Simulation summary

Within HSE06 on r²SCAN geometries, an O atom (bonded to 4 Zn at 1.91 to 2.17 Å) in a-Ga-Zn-O (cation ratio Ga:Zn = 1:2) (no defects, quench #3) (remark: such values missed their lab check; a learned potential made the glass) is found to have a nuclear quadrupole coupling constant C_Q of ¹⁷O of 1.39 MHz.
Within r2SCAN, an O atom (bonded to 2 Ga and 1 Zn; 2.78 Å from the defect) at an O vacancy (charge +2; the missing O was bonded to 3 Ga; nearest metals Ga at 2.4 Å, Ga at 2.7 Å, Ga at 2.9 Å, Ga at 3.3 Å and Ga at 3.5 Å) in amorphous In-Ga-Zn oxide (In:Ga:Zn = 1:4:1) (remark: such values missed their lab check; a learned potential made the glass; the sign means little, as η is near 1) is found to have a nuclear quadrupole coupling constant C_Q of ¹⁷O of 4.13 MHz and an asymmetry parameter η of the electric field gradient tensor of 0.92.
An O atom (bonded to 3 In and 1 Zn; 3.12 Å from the defect) at interstitial H (charge -1; as a hydroxyl; nearest metals In at 2.6 Å, In at 2.7 Å, In at 2.7 Å, In at 3.0 Å and In at 3.1 Å) in amorphous In-Zn oxide (In:Zn = 5:1) was studied in LAK on r²SCAN geometries (remark: such values missed their lab check; a learned potential made the glass; it may ionize in a larger cell; metals trap two of the electrons, and in HSE06 such forms are almost never as stable as charge +1; includes a lasting rearrangement of the glass), where its nuclear quadrupole coupling constant C_Q of ¹⁷O equals 1.54 MHz.
An O atom (bonded to 1 In and 3 Zn; 3.61 Å from the defect) at an O vacancy holding one H (charge -1; as H on metal; the missing O was bonded to 1 In and 3 Zn; nearest metals Zn at 2.0 Å, Zn at 2.2 Å, In at 2.2 Å, Zn at 2.4 Å and Zn at 3.2 Å) in amorphous multicomponent oxide with In, Ga and Zn cations in a mole ratio of 2:1:3 was studied in LAK on r²SCAN geometries (remark: such values missed their lab check; a learned potential made the glass; it may ionize in a larger cell; metals trap two of the electrons, and in HSE06 such forms are almost never as stable as charge +1), where its nuclear quadrupole coupling constant C_Q of ¹⁷O equals -1.23 MHz.
An O atom (bonded to 1 In and 3 Zn; 3.51 Å from the defect) at an O vacancy (charge +2; the missing O was bonded to 4 Zn; nearest metals Zn at 1.9 Å, Zn at 2.1 Å, Zn at 2.4 Å, Zn at 2.9 Å and Zn at 2.9 Å) in a-In-Zn-O (cation ratio In:Zn = 1:3) was studied in LAK on r²SCAN geometries (remark: such values missed their lab check; a learned potential made the glass), where its nuclear quadrupole coupling constant C_Q of ¹⁷O equals -2.29 MHz.
An O atom (bonded to 1 In and 2 Ga at 1.90 to 2.14 Å) in amorphous In-Ga-Zn oxide (In:Ga:Zn = 2:3:1) (defect-free, quenched sample 4) was studied in HSE06 on r²SCAN geometries (remark: such values missed their lab check; a learned potential made the glass), where its nuclear quadrupole coupling constant C_Q of ¹⁷O equals 5.89 MHz.
An O atom (bonded to 3 Ga and 1 Zn; 3.34 Å from the defect) at an O vacancy holding one H (charge +1; as H on metal; the missing O was bonded to 3 Ga; nearest metals Ga at 1.8 Å, Ga at 1.8 Å, Ga at 2.0 Å, Zn at 2.9 Å and Ga at 3.0 Å) in a-Ga-Zn-O (cation ratio Ga:Zn = 5:1) was studied in HSE06 on r²SCAN geometries (remark: such values missed their lab check; a learned potential made the glass), where its nuclear quadrupole coupling constant C_Q of ¹⁷O equals 2.69 MHz.
An O atom (bonded to 2 Ga and 1 Zn; 2.88 Å from the defect) at an O vacancy holding one H (charge +1; as H on metal; the missing O was bonded to 2 Ga and 1 Zn; nearest metals Ga at 1.7 Å, Zn at 2.0 Å, Ga at 2.5 Å, Zn at 2.9 Å and Ga at 3.1 Å) in a-Ga-Zn-O (cation ratio Ga:Zn = 2:1) was studied in LAK on r²SCAN geometries (remark: such values missed their lab check; a learned potential made the glass; includes a lasting rearrangement of the glass), where its nuclear quadrupole coupling constant C_Q of ¹⁷O equals 5.54 MHz.
An O atom (bonded to 2 In and 2 Zn; 2.95 Å from the defect) at interstitial H (charge -1; as H on metal; nearest metals Zn at 1.7 Å, Zn at 1.8 Å, Zn at 2.9 Å, Zn at 2.9 Å and In at 3.1 Å) in amorphous In-Ga-Zn oxide (In:Ga:Zn = 5:1:6) was studied in r2SCAN (remark: such values missed their lab check; a learned potential made the glass; usually not the lowest form at this charge; the sign means little, as η is near 1), where its nuclear quadrupole coupling constant C_Q of ¹⁷O equals 2.54 MHz and its asymmetry parameter η of the electric field gradient tensor equals 0.98.
Within LAK on r²SCAN geometries, an O atom (bonded to 3 Ga; 2.83 Å from the defect) at interstitial H (charge -1; as H on metal; nearest metals Ga at 1.5 Å, Ga at 3.0 Å, Ga at 3.0 Å, Ga at 3.2 Å and Ga at 3.3 Å) in a-In-Ga-O (cation ratio In:Ga = 1:5) (remark: such values missed their lab check; a learned potential made the glass; usually not the lowest form at this charge) is found to have a nuclear quadrupole coupling constant C_Q of ¹⁷O of 3.20 MHz.
An O atom (bonded to 1 In and 3 Ga; 2.91 Å from the defect) at an O vacancy holding one H (charge -1; as H on metal; the missing O was bonded to 2 In and 2 Ga; nearest metals Ga at 2.3 Å, In at 2.3 Å, Ga at 2.5 Å, In at 2.7 Å and Ga at 2.8 Å) in a-In-Ga-O (cation ratio In:Ga = 1:1) was studied in r2SCAN (remark: such values missed their lab check; a learned potential made the glass; it may ionize in a larger cell; metals trap two of the electrons, and in HSE06 such forms are almost never as stable as charge +1), where its nuclear quadrupole coupling constant C_Q of ¹⁷O equals 2.14 MHz and its asymmetry parameter η of the electric field gradient tensor equals 0.10.
Within HSE06 on r²SCAN geometries, an O atom (bonded to 3 Ga at 1.86 to 1.99 Å) in amorphous Ga-Zn oxide (Ga:Zn = 1:1) (defect-free, quenched sample 6) (remark: such values missed their lab check; a learned potential made the glass) is found to have a nuclear quadrupole coupling constant C_Q of ¹⁷O of 5.84 MHz.
An O atom (bonded to 3 In and 1 Zn; 2.80 Å from the defect) at an O vacancy holding one H (charge -1; as H on metal; the missing O was bonded to 3 In and 1 Ga; nearest metals Ga at 1.6 Å, In at 1.8 Å, In at 2.3 Å, In at 2.7 Å and In at 3.4 Å) in amorphous In-Ga-Zn oxide (In:Ga:Zn = 3:1:1) was studied in LAK on r²SCAN geometries (remark: such values missed their lab check; a learned potential made the glass; metals trap two of the electrons, and in HSE06 such forms are almost never as stable as charge +1), where its nuclear quadrupole coupling constant C_Q of ¹⁷O equals 2.15 MHz.
An O atom (bonded to 3 In and 1 Zn; 3.49 Å from the defect) at interstitial H (charge +1; as a hydroxyl; nearest metals Zn at 2.4 Å, Zn at 2.6 Å, In at 2.7 Å, In at 2.9 Å and In at 2.9 Å) in amorphous In-Zn oxide (In:Zn = 2:1) was studied in LAK on r²SCAN geometries (remark: such values missed their lab check; a learned potential made the glass), where its nuclear quadrupole coupling constant C_Q of ¹⁷O equals 1.03 MHz.
An O atom (bonded to 4 In at 2.12 to 2.23 Å) in a-In-Ga-O (cation ratio In:Ga = 2:1) (no defects, quench #5) was studied in r2SCAN (remark: such values missed their lab check; a learned potential made the glass; the sign means little, as η is near 1), where its nuclear quadrupole coupling constant C_Q of ¹⁷O equals -1.55 MHz and its asymmetry parameter η of the electric field gradient tensor equals 0.99.
An O atom (bonded to 1 Ga and 3 Zn; 2.11 Å from the defect) at interstitial H (charge -1; as a hydroxyl; nearest metals Zn at 2.3 Å, Zn at 2.3 Å, Zn at 2.4 Å, Zn at 2.4 Å and Zn at 2.5 Å) in a-Ga-Zn-O (cation ratio Ga:Zn = 1:5) was studied in LAK on r²SCAN geometries (remark: such values missed their lab check; a learned potential made the glass; it may ionize in a larger cell; metals trap two of the electrons, and in HSE06 such forms are almost never as stable as charge +1; includes a lasting rearrangement of the glass; the sign means little, as η is near 1), where its nuclear quadrupole coupling constant C_Q of ¹⁷O equals -2.58 MHz.